## bare m-HfO₂(-111) surface, O atom (in C3H9OSi; bonded to Si, and to Hf of the surface) of reacted SiMe3(OH) (split into C3H9OSi (on Hf) and H (on O)), θ = 0.76 nm⁻²
r2SCAN ΔSCF on r2SCAN+rVV10 geometries results
remark: not checked against measurements; other products may be lower
core-level O 1s binding-energy shift (relative to O bonded to H and Si in gaseous SiMe3(OH)): -2.90 eV
initial-state part of the O 1s shift (relative to O bonded to H and Si in gaseous SiMe3(OH)): -0.41 eV
final-state (screening) part of the O 1s shift (relative to O bonded to H and Si in gaseous SiMe3(OH)): -2.49 eV

## rutile SnO2 (P42/mnm), Al on Sn's site next to In on Sn's site, charge -1, spin 1/2, about Cs symmetry, nucleus: Sn with 6 O at 2.02 to 2.11 Å, 3.72 Å from the atom with the most spin
r2SCAN on HSE06 geometries results
spin-up minus spin-down electron count in the atom's Voronoi cell: -0.001 electrons

## Ir(111) surface, no adsorbates or surface termination groups, reaction O2 → O* + O* (dissociative adsorption), surface cell area 1.02 nm²
RPBE//r2SCAN+rVV10 results
remark: not checked against measurements; its electronic state is in doubt
ΔE_rxn from the separated reactants to the product: -1.76 eV

## bare Pd(111), surface Pd atom (bonded to 9 Pd, and to Cl of the adsorbate; 0.1 Å above the adsorbate-free surface's top heavy atom; one of 6 alike) beside the adsorbed product of the step WCl5 → WCl4* + Cl*, coverage 0.95 per nm²
r2SCAN+rVV10 results
remark: the product may have lower forms
shortest Pd–Pd bond length: 2.71 angstrom
longest Pd–Pd bond length: 2.87 angstrom
surface–adsorbate Pd–Cl bond length: 2.57 angstrom

## vitreous LaAlO₃, reaction Al-O + H2O → Al-OH + H-O of one molecule with one Al-O bond, at a representative 1.73 Å Al–O bond, attacked Al coordinated by 4 O, leaving O by 2 Al and 2 La at 84°, 118° and 131° to the bond
r2SCAN on r2SCAN+rVV10 geometries results
remark: the same calculation in r2SCAN+rVV10 missed its lab check on reaction energies; a learned potential made the glass; other bonds change too; the search is unsure in glasses with a metal; the attacked bond doesn't fully break
energy change on reaction, starting from the free gas and the gas-free glass (negative when favoured): 1.12 eV

## amorphous mixed oxide of indium, gallium and zinc in the atomic proportions 5:1:6, O atom (bonded to 1 In, 1 Ga and 2 Zn at 1.86 to 2.18 Å), melt-quench model no. 5, without defects
LAK on r2SCAN geometries results
remark: such values missed their lab check; a learned potential made the glass
¹⁷O quadrupolar coupling constant C_Q: 3.04 MHz

## gaseous WCl5(OH2), name: aquapentachlorotungsten
G0W0@ωB97X-D3(BJ)//ωB97X-D3(BJ) results
remark: not checked against measurements
IE of occupied level 1, numbered from the top with degenerate levels merged: 8.5 eV
IE of occupied level 2, numbered from the top with degenerate levels merged: 10.8 eV
IE of occupied level 3, numbered from the top with degenerate levels merged: 11.1 eV
IE of occupied level 4, numbered from the top with degenerate levels merged: 11.4 eV
IE of occupied level 5, numbered from the top with degenerate levels merged: 11.6 eV
IE of occupied level 6, numbered from the top with degenerate levels merged: 12.2 eV

## single Si vacancy in the near-interface region of Si₂N₂O on (001)-oriented Si, 5.2 Å into the Si from interface 1, Si coordination 4
HSE results
remark: one site in one model
integrated spin density in charge state 0: 0.00 μB
shortest Si-Si distance across the vacancy in charge state 0: 2.71 angstrom

## AlAs (F-43m), in uniaxial strain normal to (100), lateral lattice held
RPBE results
true tensile stress σ at ε = 18%: 14.6 GPa
true tensile stress σ at ε = 21%: 16.3 GPa
true tensile stress σ at ε = 24%: 17.6 GPa
true tensile stress σ at ε = 27%: 18.7 GPa
true tensile stress σ at ε = 30%: 19.5 GPa
true tensile stress σ at ε = 33%: 20.0 GPa

## bare wurtzite ZnO(10-10), etch step (*F)(*O)3ZnF → the surface without it + ZnF2(g) (ZnF2 leaving; once the site has reacted with 2 HF), 1.34 nm² cell
RPBE//r2SCAN+rVV10 results
remark: not checked against measurements; a higher saddle may lie on the way; it's only for a move to another site; the saddle may be that of another motion
ΔE‡: 2.11 eV
backward barrier from the surface-bound products: 0.82 eV
max(E_later − E_earlier) over all pairs of states on the reaction pathway, desorption included: 2.11 eV

## melt-quenched amorphous InGaZnO₄ (quench rate 3 K/ps), O atom (neighbours Ga at 1.93 Å (which has 4 O), In at 2.11 Å (5 O), In at 2.20 Å (5 O)), non-defective cell, melt-quench realization 6, spectrum broadened by 1 eV, photon energies calibrated using the experimental ZnO peak
r2SCAN with half a core hole results
remark: not checked against measurements; a learned potential made the glass
O K-edge XAS peak cross-section (1st of 5 peaks): 0.81 Mb
O K-edge XANES peak height (absolute cross section, 2nd of 5 peaks): 0.72 Mb
oxygen K-edge X-ray absorption cross section at peak 3 of 5: 0.95 Mb
absolute height of the 4th of 5 oxygen K-edge XAS peaks: 0.97 Mb
absolute height of the 5th of 5 oxygen K-edge XAS peaks: 0.45 Mb

## a Ga vacancy near the interface of Al2SiO5 on GaN(0001), 3.5 Å into the GaN from interface 1, the Ga face, (0001), of GaN against Al2SiO5, at a site bonded to 4 N
HSE results
remark: one site in one model; a metastable level; this method missed its lab check
optical (vertical) defect level for charge -1 → -2, referenced to the valence band edge of GaN: 2.51 eV
energy gained by relaxing the defect in charge state -2 from the geometry of charge state -1: 0.64 eV
optical (vertical) defect level for charge -2 → -1, referenced to the valence band edge of GaN: 1.30 eV
energy gained by relaxing the defect in charge state -1 from the geometry of charge state -2: 0.57 eV
configuration coordinate displacement ΔQ for the -1/-2 transition: 1.9 amu^½ Å

## rutile germanium(IV) oxide (#136), Rh replacing Ge, most stable geometry for each charge state
HSE results
remark: the supercell may bias an open shell's anisotropy; not checked against measurements
Fermi level above EV at which the stable charge state changes between +1 and 0, for a hydrostatic volume change of -1.5%: 0.687 eV
Fermi level above EV at which the stable charge state changes between +1 and 0, for a hydrostatic volume change of +1.5%: 0.699 eV
thermodynamic transition level ε(+1/0) relative to the valence band maximum under -2% biaxial strain in the (001) plane: 0.677 eV
thermodynamic transition level ε(+1/0) relative to the valence band maximum under +2% biaxial strain in the (001) plane: 0.762 eV
(+1/0) charge transition level above the VBM at -1% strain under uniaxial stress along [100]: 0.693 eV
(+1/0) charge transition level above the VBM at +1% strain under uniaxial stress along [100]: 0.704 eV

## H-terminated Si(100)-(2×1) with one H per dimer atom, reaction Si-H* + Al(OiPr)3 → Si-Al(OiPr)2* + iPrOH (ligand exchange on a hydrogen-ended surface), 1.18 nm² surface cell
HSE06-D3(BJ)//r2SCAN+rVV10 with a ωB97M-V cluster correction results
remark: not checked against measurements
overall barrier Eb (biggest climb from any state to a downstream state, up to and including desorption): 1.37 eV

## H-terminated 4H-SiC(0001) (one H per surface Si atom), etch step (*C)3Si• + CH3F(g) → (*C)3SiF + CH3(g) (the dangling bond taking F from CH3F), 0.98 nm² supercell
r2SCAN+rVV10 results
remark: on the hexagonally stacked one of this polytype's two terraces; charges from the smooth valence density
Bader charge of the reacting Si atom at the transition state: 2.43 e
Bader charge of the reacting C atom at the transition state: 0.26 e
Bader charge of the reacting F atom at the transition state: -0.68 e

## extra Cu atom at an interstitial site near the amorphous Al₂O₃/amorphous InGa₃Zn₂O₈ interface, 1.0 Å into the amorphous InGa3Zn2O8 from interface 2, bonded to 4 O at charge +3, bonded to 2 O at charge +1, Fermi level at the VBM of amorphous InGa3Zn2O8, against fcc Cu
r²SCAN results
remark: one site in one model; includes a wider rearrangement of the stack; not checked against measurements
defect formation energy in charge state +1: -0.66 eV